Relaxed structures from a DFT study of the reaction SiH3N(CH3)2* → N(CH3)2* + SiH3* on Si-terminated IrSi(011) (axes b < a < c) precovered with 3.8 N(CH3)2 per nm²

They can include metastable forms and reference structures, such as a clean host or a free molecule. Learned potentials proposed many of the starting structures, and made any amorphous part.

A slab (C12H36Ir48N6Si48), relaxed in rev-vdW-DF2 with the first 48 atoms held:
150
Lattice="13.176 0 0 -5.5698 11.9409 0 0 0 25" pbc="T T F"
Si 6.923 2.416 6
Si -0.296 2.818 6
Si 2.237 5.401 6
Si 8.194 5.803 6
Si -2.449 8.386 6
Si 3.507 8.788 6
Si 6.04 11.371 6
Si -1.179 11.774 6
Ir 0.398 0.6 6.788
Ir 4.62 2.107 6.788
Ir 8.888 3.585 6.788
Ir -0.066 5.092 6.788
Ir 4.201 6.571 6.788
Ir 8.423 8.078 6.788
Ir -0.485 9.556 6.788
Ir 3.737 11.063 6.788
Ir 6.696 0.194 7.05
Ir 10.963 1.672 7.05
Ir 2.009 3.179 7.05
Ir 6.277 4.657 7.05
Ir -2.677 6.164 7.05
Ir 1.59 7.643 7.05
Ir 5.812 9.15 7.05
Ir -3.096 10.628 7.05
Si 2.703 0.961 7.837
Si 8.66 1.364 7.837
Si 11.193 3.947 7.837
Si 3.973 4.349 7.837
Si 6.506 6.932 7.837
Si -0.713 7.334 7.837
Si 1.82 9.917 7.837
Si 7.777 10.319 7.837
Si 12.434 0.724 8.916
Si 5.215 1.126 8.916
Si 7.747 3.709 8.916
Si 0.528 4.111 8.916
Si 3.061 6.694 8.916
Si 9.018 7.096 8.916
Si -1.625 9.68 8.916
Si 4.331 10.082 8.916
Ir 10.131 0.415 9.704
Ir 1.222 1.894 9.704
Ir 5.444 3.401 9.704
Ir 9.712 4.879 9.704
Ir 0.758 6.386 9.704
Ir 5.025 7.864 9.704
Ir -3.929 9.371 9.704
Ir 0.339 10.849 9.704
Ir 7.513 1.501 9.888
Ir -1.374 2.962 9.884
Ir 2.826 4.49 9.898
Ir 7.125 5.966 9.891
Ir -1.859 7.469 9.883
Ir 2.428 8.938 9.884
Ir 6.634 10.46 9.906
Ir -2.249 11.929 9.904
Si 3.499 2.274 10.728
Si 9.506 2.641 10.717
Si -1.181 5.252 10.706
Si 4.825 5.63 10.686
Si 7.311 8.241 10.732
Si 0.135 8.614 10.713
Si 2.611 11.228 10.722
Si -4.54 11.604 10.706
Si 0.14 2.091 11.914
Si 6.088 2.483 11.931
Si 8.641 5.076 11.937
Si 1.388 5.482 11.937
Si 3.895 8.086 11.877
Si -3.252 8.445 11.874
Si -0.745 11.049 11.935
Si 5.188 11.448 11.924
Ir 6.843 0.265 12.528
Ir 10.967 1.842 12.502
Ir 2.161 3.259 12.53
Ir 6.305 4.817 12.468
Ir -2.513 6.229 12.501
Ir 1.58 7.806 12.507
Ir -3.092 10.788 12.53
Ir 5.943 9.214 12.565
Ir 8.357 2.827 12.737
Ir -0.518 4.278 12.713
Ir 3.668 5.811 12.713
Ir -1.02 8.802 12.719
Ir 3.271 10.261 12.733
Ir 7.468 11.805 12.712
Ir 4.16 1.315 12.755
Ir 7.999 7.294 12.787
Si 5.647 6.971 13.367
Si 8.214 9.588 13.396
Si 9.068 0.6 13.621
Si 1.842 1.014 13.62
Si 4.373 3.61 13.606
Si 10.357 3.979 13.615
Si -0.337 6.578 13.615
Si 0.969 9.946 13.62
H 12.707 0.767 15.245
H 5.295 10.915 15.153
H -1.072 11.145 15.161
N 9.412 0.491 15.328
N 1.597 1.134 15.338
H 5.965 2.027 15.313
N 4.733 3.729 15.308
N 10.272 4.154 15.342
H 8.363 5.033 15.331
H 1.437 5.191 15.331
N -0.195 6.509 15.346
N 0.751 10.107 15.341
H 3.72 5.56 15.524
H -0.952 3.404 15.57
H -1.898 7.711 15.618
H 3.595 1.588 15.739
H 8.327 2.227 15.745
H 2.589 9.181 15.768
C -0.327 10.88 15.927
C 4.746 11.468 15.929
C 0.362 0.715 15.965
C 5.694 2.87 15.966
C 9.202 4.858 16.021
C 0.954 5.918 16.002
C 4.401 4.905 16.085
H 6.614 3.433 16.207
C 11.386 3.769 16.185
C -1.042 7.324 16.194
C 2.675 1.347 16.279
C 8.742 1.359 16.272
H 5.308 5.495 16.338
H 1.707 6.676 16.295
C 1.765 9.697 16.287
H 9.538 5.84 16.405
H -5.146 11.616 16.352
H 0.051 11.815 16.386
H 11.042 0.048 16.578
H -0.499 8.185 16.617
H 4.218 10.73 16.558
H -0.845 10.306 16.72
H 7.915 0.845 16.802
H 0.125 1.378 16.819
H -1.429 4.622 16.783
H 2.18 10.566 16.829
H 2.853 0.441 16.891
H 5.292 2.469 16.918
H 11.099 2.964 16.889
H 8.828 4.272 16.883
H 0.646 5.38 16.919
H 9.45 1.722 17.039
H 2.443 2.182 16.969
H 3.908 4.619 17.035
H -1.436 6.729 17.04
H 1.352 9.007 17.048
